- Ti<sub>2</sub>TaNi<sub>2</sub>PdGe<sub>3</sub> [No. 38], under biaxial strain of +1.5% in the (001) plane: DFT (PBEsol) strain-induced change in total energy 5.715 meV atom⁻¹, avg. in-plane stress (+ = tension) 4.358 GPa
- ordered CuIn<sub>0.25</sub>Ga<sub>0.75</sub>O<sub>2</sub> [No. 164], under biaxial strain of -2% in the (10-10) plane: DFT (PBEsol) strain-induced change in total energy 10.91 meV atom⁻¹, avg. in-plane stress (+ = tension) -7.489 GPa
- MnCoNi<sub>6</sub> [No. 123], uniaxial strain ∥ [001]: +2%: MACE-MPA-0 (machine-learned potential) strain-induced change in total energy 2.689 meV atom⁻¹, uniaxial stress σ (positive in tension) 3.969 GPa
- MgZnO2 [P4/mmm], -1.5% uniaxial strain along [100]: rigid-ion Morse (force field) strain-induced change in total energy 1.836 meV atom⁻¹, uniaxial stress σ (positive in tension) -4.265 GPa
- IrPd3Si4 [Pm], -1.5% uniaxial strain along [001]: MACE-MPA-0 (machine-learned potential) strain-induced change in total energy 1.373 meV atom⁻¹, uniaxial stress σ (positive in tension) -1.976 GPa
- ordered Sn<sub>0.5</sub>Ge<sub>0.5</sub>Si<sub>2</sub>N<sub>4</sub> [No. 6], +3% biaxial strain in (001), no Poisson relaxation: DFT (PBE) (remark: doubtful) strain-induced change in total energy 27.35 meV atom⁻¹
- ordered Cd<sub>0.5</sub>Zn<sub>0.5</sub>S [No. 46], under biaxial strain of -3% in the (100) plane: PET-OMat-S+D3(BJ) (machine-learned potential) strain-induced change in total energy 13.10 meV atom⁻¹, avg. in-plane stress (+ = tension) -3.115 GPa
- ordered Sn<sub>0.2</sub>Si<sub>0.8</sub>C [No. 119], under +1.8% shear between [100] and [001]: DFT (PBE) strain-induced change in total energy 2.200 meV atom⁻¹, shear stress 3.394 GPa
- ordered NaCrP<sub>0.25</sub>As<sub>0.75</sub> [No. 25], uniaxial strain ∥ [001]: +0.8%: DFT (PBE) (remark: doubtful: it includes the strain energy of another functional's geometry) strain-induced change in total energy 0.044 meV atom⁻¹
- CrCS [No. 31], under biaxial strain of +0.8% in the (001) plane: MACE-MPA-0 (machine-learned potential) (remark: doubtful: it relaxed to a cell whose proportions differ from the given one's by over 8%) strain-induced change in total energy 0.658 meV atom⁻¹, avg. in-plane stress (+ = tension) 1.044 GPa
- Fe<sub>7</sub>Co<sub>5</sub>Ni<sub>2</sub> [No. 10], under biaxial strain of +1% in the (001) plane: EAM (force field) strain-induced change in total energy 1.211 meV atom⁻¹, avg. in-plane stress (+ = tension) 1.708 GPa
- ordered TaS<sub>0.5</sub>Se<sub>1.5</sub> [No. 160], under biaxial strain of +3% in the (0001) plane: PBE+D3(BJ) strain-induced change in total energy 22.41 meV atom⁻¹, avg. in-plane stress (+ = tension) 5.646 GPa
- high-temperature clinoenstatite (MgSiO<sub>3</sub>), uniaxial strain ∥ [010]: +2%: rigid-ion Morse (force field) strain-induced change in total energy 1.160 meV atom⁻¹, uniaxial stress σ (positive in tension) 1.708 GPa
- Sr3HfTiO7 [I4mm], -2% biaxial strain in the (110) plane: PET-OMAD-S (machine-learned potential) strain-induced change in total energy 9.752 meV atom⁻¹, avg. in-plane stress (+ = tension) -5.927 GPa
- Cs<sub>2</sub>LiVS<sub>4</sub> [No. 70], uniaxial strain ∥ [010]: +2.4%: MACE-MPA-0 (machine-learned potential) strain-induced change in total energy 1.059 meV atom⁻¹, uniaxial stress σ (positive in tension) 0.428 GPa
- α-CdSO4 [Pmn21], -3% uniaxial strain along [001]: MACE-MPA-0 (machine-learned potential) strain-induced change in total energy 2.175 meV atom⁻¹, uniaxial stress σ (positive in tension) -1.861 GPa
- Zr3TiN4 [P4/mmm], +1.5% biaxial strain in the (001) plane: PET-MAD-S 1.6 (machine-learned potential) strain-induced change in total energy 8.555 meV atom⁻¹, avg. in-plane stress (+ = tension) 7.591 GPa
- NbMoGe<sub>2</sub>Si<sub>2</sub> [No. 6], under biaxial strain of +1.5% in the (001) plane: PET-OMat-S (machine-learned potential) strain-induced change in total energy 6.627 meV atom⁻¹, avg. in-plane stress (+ = tension) 4.343 GPa
- GeSn5 [P3m1], -3% uniaxial strain along [0001]: PET-OMAD-S (machine-learned potential) strain-induced change in total energy 5.612 meV atom⁻¹, uniaxial stress σ (positive in tension) -1.767 GPa
- MnFeCo<sub>2</sub>Ni<sub>4</sub> [No. 25], +2.25% biaxial strain in (001), no Poisson relaxation: MEAM (force field) strain-induced change in total energy 13.65 meV atom⁻¹, avg. in-plane stress (+ = tension) 8.161 GPa
- Mg<sub>6</sub>ZnO<sub>7</sub> [No. 166], under biaxial strain of +2.4% in the (0001) plane: rigid-ion Morse (force field) strain-induced change in total energy 11.23 meV atom⁻¹, avg. in-plane stress (+ = tension) 7.614 GPa
- InPS<sub>4</sub> [No. 82], under biaxial strain of +2% in the (001) plane: SevenNet-0 (machine-learned potential) strain-induced change in total energy 0.726 meV atom⁻¹, avg. in-plane stress (+ = tension) 0.217 GPa
- Rb4SnO4 [P-1], +1% uniaxial strain along [100]: DFT (PBE) strain-induced change in total energy 0.132 meV atom⁻¹, uniaxial stress σ (positive in tension) 0.218 GPa
- ordered Ge<sub>0.5</sub>Si<sub>0.5</sub>O<sub>2</sub> [No. 5], under biaxial strain of +1.5% in the (001) plane: DFT (PBE) strain-induced change in total energy 1.377 meV atom⁻¹, avg. in-plane stress (+ = tension) 1.010 GPa
- ordered PbS<sub>0.75</sub>Se<sub>0.25</sub> [No. 166], under biaxial strain of -4.5% in the (0001) plane: HSE06 hybrid DFT (remark: doubtful: it includes the strain energy of another functional's geometry) strain-induced change in total energy 44.41 meV atom⁻¹
- HfTiSi2 [P21/m], -1.6% uniaxial strain along [001]: MACE-MPA-0 (machine-learned potential) strain-induced change in total energy 1.997 meV atom⁻¹, uniaxial stress σ (positive in tension) -2.477 GPa
- CuPt<sub>7</sub> [No. 225], uniaxial strain ∥ [110]: -1%: PET-OMAD-S (machine-learned potential) strain-induced change in total energy 0.953 meV atom⁻¹, uniaxial stress σ (positive in tension) -2.211 GPa
- BiSbS<sub>3</sub>, nanosheet, +1.6% in-plane biaxial strain: DFT-LDA strain-induced change in total energy 4.331 meV atom⁻¹, average in-plane stress (tensile positive) 1.593 N/m
- ordered Sc<sub>0.5</sub>In<sub>0.5</sub>N [No. 166], uniaxial strain ∥ [0001]: -4.5%: optB88-vdW strain-induced change in total energy 23.74 meV atom⁻¹, uniaxial stress σ (positive in tension) -13.43 GPa
- ordered Ge<sub>0.125</sub>Si<sub>0.875</sub> [No. 115], -3% biaxial strain in (001), no Poisson relaxation: GFN1-xTB (tight binding) strain-induced change in total energy 26.12 meV atom⁻¹, avg. in-plane stress (+ = tension) -6.785 GPa
- ordered MoSe<sub>0.5</sub>S<sub>1.5</sub>, nanosheet, uniaxial strain ε<sub>xx</sub> = -0.8%, x ∥ shortest lattice vector: Stillinger-Weber (force field) strain-induced change in total energy 0.559 meV atom⁻¹, uniaxial stress (tension positive) -0.779 N/m
- ordered Ge<sub>0.3</sub>Si<sub>0.7</sub> [No. 8], uniaxial strain ∥ [010]: -1.6%: Tersoff (force field) strain-induced change in total energy 2.356 meV atom⁻¹, uniaxial stress σ (positive in tension) -2.240 GPa